First-principles data

At the HSE06 with spin-orbit coupling where it matters, over all directions level, monoclinic BiBO<sub>3</sub> (P2<sub>1</sub>/c) shows an electron effective mass of 3.66 m0.
According to HSE06, as a correction to r2SCAN+rVV10, wolframite-type TaScO<sub>4</sub>(010) surface has an ionisation energy calculated with HSE06 of 8.16 eV and a HSE06 electron affinity of 2.30 eV.
According to r2SCAN, monoclinic Zr<sub>3</sub>GaTe<sub>3</sub> (P2<sub>1</sub>/m) has an average volume per atom of 26.4 Å3/atom.
At the r2SCANh level, monoclinic CoB<sub>2</sub>O<sub>4</sub> (C2/c) shows a calculated smallest direct band-gap energy E<sub>g</sub>,dir of 3.31 eV, a density of 4.40 g/cm³ and a formation energy with respect to competing phases of 47 meV atom⁻¹.
At the DD-r2SCANH level, NaNd5Se8 (I-4) (remark: 4f levels left out) shows a calculated band gap E<sub>g</sub> of 2.56 eV.
According to r2SCAN+rVV10, monoclinic VIn<sub>15</sub>Se<sub>16</sub>S<sub>8</sub> (Cm) (remark: the magnetic order is undecided) has a magnetic moment per atom of 0.05 μB per atom.
At the r2SCAN level, orthorhombic AgSr<sub>2</sub>O<sub>3</sub> (Immm) shows a calculated band gap E<sub>g</sub> of 0.00 eV.
At the r2SCAN+rVV10 level, VSe5 (P-1) shows a density of 5.04 g/cm³, a formation energy with respect to competing phases of 129 meV atom⁻¹, a cohesive energy E<sub>c</sub> of 3.38 eV atom⁻¹ and a total DOS at the Fermi energy of 0.15 per eV per atom.